V_O with added N near the a-Al2O3/a-InGaZn4O7 interface, 6.4 Å from interface 1 on the amorphous InGaZn4O7 side by HSE06 (remark: one site in one model; a metastable level; the glass itself may hold the carrier; includes a wider rearrangement of the stack; this method missed its lab check) -> Fermi level above the amorphous InGaZn4O7 VBM at which charge states +1 and 0 have equal formation energy 2.04 eV
V_O with added N near the a-HfO2/a-InGaZn4O7 interface, 1.0 Å from interface 1 on the amorphous HfO2 side by HSE06 (remark: one site in one model; a nearby site is lower; a lower state of another sort isn't counted; includes a wider rearrangement of the stack; this method missed its lab check) -> Fermi level above the amorphous InGaZn4O7 VBM at which charge states +3 and +2 have equal formation energy 1.33 eV